DFT results

RbScO2 (space group P63/mmc) was studied in r²SCAN+rVV10, where its density equals 4.67 g/cm3, its energy relative to competing phases equals -48 meV/atom and its energy of cohesion equals 5.69 eV/atom. Within r²SCAN, PaON (space group F-43m) is found to have a density of 11.01 g/cm3, an energy relative to competing phases of 14 meV/atom and an energy of cohesion of 7.68 eV/atom.